Computed values

bare cubic TaN(100), distorted, reaction [C2H5O]* + HfCl4 → Cl* + [C2H5O]HfCl3 at a full inhibitor layer of ethanol (bound by EtOH → C2H5O* + ½ H2; 7.8 per nm²), 1.54 nm² cell, gas at 10 Pa by transition-state theory on r2SCAN+rVV10 (remark: not checked against measurements; a structure isn't fully relaxed; from a constrained structure, not a true saddle; its electronic state is in doubt; the final products' energy is unknown; the ideal slab's distortion is peculiar to this cell; with estimated vibrations) → log10 of the net rate per site in s⁻¹, ignoring competing reactions (150 °C) -54.3, log10 of the net rate per site in s⁻¹, ignoring competing reactions (250 °C) -44.1, log10 of the net rate per site in s⁻¹, ignoring competing reactions (350 °C) -37.2
amorphous HfO2 with 6.7 OH per nm², reaction O-H* + MoCp2H2 → O-MoH2(C5H5)* + CpH (MoCp2H2 = bis(cyclopentadienyl)dihydridomolybdenum), 1.19 nm² cell by optB88-vdW//r2SCAN+rVV10 (remark: not checked against measurements; one patch of a glass that a learned potential made) → reaction energy (from the separated reactants to the adsorbed products) 0.00 eV, reaction energy (from the separated reactants to the separated products) 1.19 eV, reaction energy (from the separated reactants to the separated products, with the surface annealed) 0.46 eV, desorption energy of the gaseous product 1.19 eV
non-crystalline Al2O3 with 7.2 surface OH groups per square nanometer, bis(acetylacetonato)dioxomolybdenum adsorbed on a full inhibitor layer of (dimethylamino)trimethylsilane (bound by SiMe3(NMe2) + H* → SiC3H9* + C2H7N; 2.7 per nm²), less one molecule per cell,, surface cell area 1.11 nm² by transition-state theory on ωB97M-V//r2SCAN+rVV10 (remark: not checked against measurements; crowded by its periodic images; one patch of a glass that a learned potential made; the slab has a lower form; with estimated vibrations) → Arrhenius activation energy of molecular desorption (250 °C) 1.57 eV, log10 of the rate constant of molecular desorption in s⁻¹ (150 °C) 2.1, log10 of the rate constant of molecular desorption in s⁻¹ (250 °C) 5.6, log10 of the rate constant of molecular desorption in s⁻¹ (350 °C) 8.1
bare Mo(110), reaction C8H20NSi* + H2 → SiMe2(nBu)(NMe2) + H* at a full inhibitor layer of butyl(dimethylamino)dimethylsilane (bound by SiMe2(nBu)(NMe2) → SiC8H20N* + ½ H2; 2.0 per nm²), 1.54 nm² cell, gas at 10 Pa by transition-state theory on r2SCAN+rVV10 (remark: this method missed its lab check on layers' densities and losses; a barrierless path may exist; a higher saddle may lie on the way) → log10 of the reverse rate constant in s⁻¹ (250 °C) 8.8, log10 of the reaction probability per collision (250 °C) -1.8
bare TiN(100), reaction MoCl5 → MoCl4* + Cl* at a full inhibitor layer of butanoic acid (bound by nPrCOOH → C4H7O2* + ½ H2; 5.6 per nm²), 1.78 nm² cell, gas at 10 Pa by transition-state theory on optB88-vdW//r2SCAN+rVV10 (remark: not checked against measurements; a product has no bond to the surface, and might desorb; an unconfirmed saddle; each molecule is taken to wait as the bound ion; the adsorbed precursor is ionized, so this holds only at about one per cell; the product can fall back, so it assumes a further step that takes 1 s; with estimated vibrations) → log10 of the net rate per site in s⁻¹, ignoring competing reactions (250 °C) -20.6, log10 of the net rate per site in s⁻¹, ignoring competing reactions (400 °C) -18.2, log10 of the net rate per site in s⁻¹, ignoring competing reactions (550 °C) -17.6
clean (111) facet of Cu, HfCl4 adsorbed on a full inhibitor layer of 1-hexene (bound by BuCHCH2 → C6H11* + ½ H2; 2.7 per nm²), surface cell area 1.48 nm² by transition-state theory on optB88-vdW//r2SCAN+rVV10 (remark: not checked against measurements; with estimated vibrations) → Arrhenius activation energy of molecular desorption (250 °C) 0.63 eV, log10 of the rate constant of molecular desorption in s⁻¹ (150 °C) 9.0, log10 of the rate constant of molecular desorption in s⁻¹ (250 °C) 10.4, log10 of the rate constant of molecular desorption in s⁻¹ (350 °C) 11.4
OH-terminated disordered RuO2 layer on Ru(0001) at 3.8 OH/nm², modelling native ruthenium oxide, reaction Mo(NMe2)4 → C8H23MoN4* + H* (by C-H scission; Mo(NMe2)4 = tetrakis(dimethylamido)molybdenum), 1.57 nm² supercell, gas pressure 10 Pa by transition-state theory on r2SCAN+rVV10 (remark: this method missed its lab check on sticking probabilities; a structure isn't fully relaxed; includes a change of the surface's moments; includes a rearrangement of the surface; one patch of a glass that a learned potential made; the product can fall back, so it assumes a further step that takes 1 s; with estimated vibrations) → log10 of the net rate per site in s⁻¹, ignoring competing reactions (150 °C) -2.8, log10 of the net rate per site in s⁻¹, ignoring competing reactions (250 °C) -2.2, log10 of the net rate per site in s⁻¹, ignoring competing reactions (350 °C) -1.9, log10 of the net rate per site in s⁻¹, ignoring competing reactions (450 °C) -1.6
bare C54-phase TiSi2(001), reaction C4H12NSi* → CH3* + C3H9NSi* at a full inhibitor layer of bis(dimethylamino)dimethylsilane (bound by SiMe2(NMe2)2 → SiC4H12N* + C2H6N*; 1.3 per nm²), surface cell area 1.57 nm² by transition-state theory on rev-vdW-DF2//r2SCAN+rVV10 (remark: r2SCAN+rVV10 missed its lab check on layers' densities and losses; the products may lie far above their lowest places; the slab has a lower form; with estimated vibrations) → log10 of the reverse rate constant in s⁻¹ (250 °C) 8.4